Cs2NiHgH6 (space group Fm-3m); r²SCAN+rVV10; G: 12 GPa; Young's modulus E: 29 GPa
tetragonal Cs2SrTa2O7 (space group I4/mmm, no. 139); r2SCAN meta-GGA; G: 48 GPa; Young's modulus E: 117 GPa
monoclinic MnZnSb (space group P21/m, no. 11); r²SCAN+rVV10; G: 39 GPa; Young's modulus E: 96 GPa
tetragonal Na3UF8 (space group I4/mmm, no. 139); r2SCAN meta-GGA; G: 23 GPa; Young's modulus E: 60 GPa
rhombohedral CoAl3O6 (space group R3, no. 146); r²SCAN+U; G: 165 GPa; Young's modulus E: 408 GPa
monoclinic CoPt3O4 (space group C2/m, no. 12); r²SCAN+U; G: 58 GPa; Young's modulus E: 157 GPa
monoclinic KYGeS4 (space group P21, no. 4); r²SCAN+rVV10; G: 18 GPa; Young's modulus E: 44 GPa
triclinic CoHfF6 (space group P-1, no. 2); r²SCAN+U; G: 22.9 GPa; Young's modulus E: 41 GPa
orthorhombic ZrReNi2B2 (space group Cmmm, no. 65); r2SCAN meta-GGA; G: 135 GPa; Young's modulus E: 343 GPa
orthorhombic AgIn3As2Te2 (space group Pmc21, no. 26); r²SCAN+rVV10; G: 16.6 GPa; Young's modulus E: 44.9 GPa
orthorhombic RbBaCuO2 (space group Cmcm, no. 63), nonmagnetic calculation; r2SCAN meta-GGA; G: 22 GPa; Young's modulus E: 58 GPa
tetragonal LuCo2Ge2 (space group I4/mmm, no. 139); r2SCAN meta-GGA; G: 82 GPa; Young's modulus E: 209 GPa
orthorhombic HfMnSi (space group Pnma, no. 62); r2SCAN meta-GGA; G: 105 GPa; Young's modulus E: 251 GPa
KNaMgTe2 (space group P-1); DFT (PBE); G: 6 GPa; Young's modulus E: 17 GPa
AgBiS2 (space group R-3m); r²SCAN+rVV10; G: 21 GPa; Young's modulus E: 59 GPa
hexagonal YNiP (space group P63/mmc, no. 194); r2SCAN meta-GGA; G: 67 GPa; Young's modulus E: 173 GPa